Simulation summary

Compound, Space group, Case, Method, Remark, Result
Mg at the coincidence interface of Rh(111) with Si-terminated 3C-SiC(111), -, "one solute atom per 0.75 nm², matched at 4:3 surface cells, rotated by 30°, SiC strained by 0.7% and 0.7%", r²SCAN, "not checked against measurements; an idealized interface, with no sites tried inside the SiC", segregation energy from a substitutional site in bulk Rh (negative if bound) (most stable site) -0.33 eV
CuAu-I ordered In0.5Ga0.5As, "P-4m2, tetragonal", "substitutional Ta impurity at the Ga site, an ordered alloy, in its lowest form at each charge", DD-r2SCAN, not checked against measurements, transition level above valence band (+2/+1) 0.13 eV; pressure coefficient of the transition level's height above the valence band (+2/+1) -24 meV/GPa; pressure coefficient of the transition level's depth below the conduction band (+2/+1) 123 meV/GPa
corundum (Al2O3), -, "substitutional In impurity at the Al site, net spin 1 μB at charge -1 and 0 μB at charge -2", HSE06, one charge is never the lowest (negative U); such energies were too low in their lab check, vertical photoionization energy (electron release from charge -2) 2.20 eV; vertical emission energy if radiative (hole capture at charge -2) 5.91 eV
an O vacancy holding one H in amorphous SnO2, -, "charge 0, with H bonded to Sn at 1.74 Å, Sn at 2.18 Å, and 2.61 Å from the nearest O", r²SCAN, a learned potential made the glass, Bader charge of H -0.37 e